DFT results

Calculations on LiScCuAl [F-43m] with DFT (r2SCAN) yield an enthalpy of formation of -0.4 eV atom⁻¹.